Formula, Space group, System, Functional, Remark, ΔE_sub [eV]
ferroelectric LiO3Ta, #161, "substitutional Sc impurity at the Li site, 1/8 substitution", r2SCAN meta-GGA, -, 0.05
LaO4Sb, #15, "substitutional Sr impurity at the La site, 1/8 substitution", r2SCAN meta-GGA, -, 4.19
AgAl2LiS4, #82, "substitutional P impurity at the S site, 1/16 substitution", r2SCAN meta-GGA, -, 2.63
Cd5Zn3Se6Te2, R3m, "Mg substituting for Zn (site 1 of 3), 1 in 9", r²SCAN+D3(BJ)-ATM, doubtful: it includes the strain energy of another functional's geometry, -1.38